First-principles data

r2SCAN+rVV10 run on initially bare Rh(111), after adsorbing 4.0 I per nm², 0.75 nm² cell (remark: from a provisional projection; r2SCAN+rVV10's magnetism here may be an artefact) finished: mean ICOHP of the intact back bonds to Rh before the modification (surface Rh bonded to 1 I of the added atoms) = -1.27 eV, mean ICOHP of the intact back bonds to Rh after the modification (surface Rh bonded to 1 I of the added atoms) = -1.22 eV